Calculated properties

Formula, Case, Theory, Remark, "Energy of formation from the perovskites, 0.5 SrTiO3 + 0.5 BiScO3 [meV per formula unit]"
perovskite SrTiO3 with 4 Bi for Sr and 4 Sc for Ti in 8 formula units, "one quasi-random cell, stress-free", HSE06 on r2SCAN+rVV10 geometries, not checked against measurements, 87.4